Computed values

Calculations on free-standing α-Ga$_2$O$_3$ in the corundum structure (R-3c, (0001) slab, thickness = 6 cation layers) (1 adsorbed H$_2$O per face per 22 Å² surface unit cell, indices based on a 5.0 × 5.0 × 13.4 Å unit cell) with r2SCAN+rVV10 (remark: not checked against measurements) yield a surface excess stress parallel to the cell edge of length 4.99 Å (positive values indicate tension) of -1.10 N/m, a surface stress component perpendicular to the 4.99 Å axis (positive in tension) of -1.87 N/m and an unsigned shear surface stress along the cell's 4.99 Å side of 0.22 N/m.